Simulation summary

Formula  Case  Method  Remark  Energy of the transition state less that on the clean surface, both relative to the gas [eV]
reaction CoCl* + H* → Co* + HCl* on Si-terminated CoSi2(111) precovered with 8.1 Cl per nm²  1.12 nm² cell  optB88-vdW//rev-vdW-DF2  the same calculation in rev-vdW-DF2 missed its lab check on clean surfaces' barriers; the layer rearranges into a higher form than its reference, and a lower one may exist; only an estimate, as no saddle converged  2.42
reaction SiH4* + Cl* → SiH3* + HCl* on Co/Si-terminated CoSi(100) precovered with 8.5 Cl per nm²  1.17 nm² cell  optB88-vdW//rev-vdW-DF2  the same calculation in rev-vdW-DF2 missed its lab check on clean surfaces' barriers; the barrier may be too high, as the path starts above the reactants' lowest state; the surface itself rearranges; the layer rearranges into a higher form than its reference, and a lower one may exist; it binds differently on the clean surface  3.69
the reaction RhF* → Rh* + F* on Rh(111) precovered with 23.8 B per nm²  1.01 nm² cell  r2SCAN+rVV10//rev-vdW-DF2  the same calculation in rev-vdW-DF2 missed its lab check on clean surfaces' barriers; the layer has a lower arrangement that the search missed; the saddle has no imaginary mode on a rigid slab; the surface itself rearranges; counts from the reactant's rearranged layer; the slab's lower magnetic state isn't used  -2.48
the reaction Mo((CH3)3CN)2(N(CH3)2)2* + O* → Mo(CH3C(CH2)(CH3)N)((CH3)3CN)(N(CH3)2)2* + OH* on Mo(110) precovered with 9.1 O per nm²  1.75 nm² cell  optB88-vdW//rev-vdW-DF2  the same calculation in rev-vdW-DF2 missed its lab check on clean surfaces' barriers; the clean surface's cell may differ in width  2.29
reaction Ru(tmm)(CO)3* → Ru(CO)3* + tmm* on Ru(0001) precovered with 5.0 O per nm²  1.59 nm² cell, tmm: trimethylenemethane  rev-vdW-DF2  this method missed its lab check on clean surfaces' barriers; DFT didn't follow the whole path; the clean surface's value is doubtful; it binds differently on the clean surface  1.00
H loss from SiH2I2* to form SiHI2* and H* on the Si-terminated (112) facet of tetragonal-phase MoSi2 already carrying 16.9 Si adatoms per nm²  1.24 nm² cell  optB88-vdW//rev-vdW-DF2  the same calculation in rev-vdW-DF2 missed its lab check on clean surfaces' barriers; the layer has a lower arrangement that the search missed; the surface itself rearranges; counts from the reactant's rearranged layer; a lower path, on which other bonds change too, may exist; the clean surface was searched harder than the layer  -0.05
IrF6* + Si* → IrF5* + SiF* over Ir(111) at an Si precoverage of 7.8 per nm²  1.03 nm² cell  r2SCAN+rVV10//rev-vdW-DF2  the same calculation in rev-vdW-DF2 missed its lab check on clean surfaces' barriers; only an estimate, as no saddle converged; it binds differently on the clean surface; the top lies below the separated reactants or products  -2.80
reaction Al(CH3)2Cl* → Al(CH3)2* + Cl* on Al-terminated γ-TiAl(110) precovered with 8.8 Cl per nm²  1.37 nm² cell  rev-vdW-DF2  this method missed its lab check on clean surfaces' barriers; the barrier may be far too high, as the path may not begin at the reactant's lowest pose; the surface itself rearranges; counts from the reactant's rearranged layer; the search may have missed a lower arrangement of the layer; may include a further rebuilding of the surface; the layer is metastable; getting through the layer probably has a higher barrier; it binds differently on the clean surface  1.87
Ni(CO)4* → Ni(CO)3* + CO* on the Al/Ni-terminated NiAl(110) surface with 12.8 preadsorbed Al atoms/nm²  0.94 nm² cell  rev-vdW-DF2  this method missed its lab check on clean surfaces' barriers; the saddle has no imaginary mode on a rigid slab; the surface itself rearranges; it binds differently on the clean surface  0.10
the reaction Si3H8* → SiH3SiH2SiH2* + H* on Si-terminated C54-TiSi2(111) precovered with 8.8 Si per nm²  1.36 nm² cell  r2SCAN+rVV10//rev-vdW-DF2  the same calculation in rev-vdW-DF2 missed its lab check on clean surfaces' barriers; it binds differently on the clean surface  1.01
bond scission in CH3CCHCCH3* forming CH3CCHCCH2* + H* on Al-terminated θ-CuAl2(001) after preadsorption of 10.9 O atoms nm⁻²  1.46 nm² cell  rev-vdW-DF2  this method missed its lab check on clean surfaces' barriers; the layer has a lower arrangement that the search missed; the barrier may be too high, as the path starts above the reactants' lowest state; the surface itself rearranges; the layer rearranges into a higher form than its reference, and a lower one may exist; may include a further rebuilding of the surface  1.40
reaction Ni(iPr-amd)2* → Ni(CH3CH(CH3)NC(CH2)NCH(CH3)CH3)(iPr-amd)* + H* on Ni/Si-terminated NiSi(111) precovered with 2.6 Si per nm²  1.54 nm² cell, iPr-amd: N,N'-diisopropylacetamidinate  rev-vdW-DF2  this method missed its lab check on clean surfaces' barriers; the clean surface was searched harder than the layer; it binds differently on the clean surface  1.56